Simulation summary

At the DFT-r2SCAN level, L10 TiGa shows an electron-phonon resistivity at 300 K of 15.0 uOhm cm.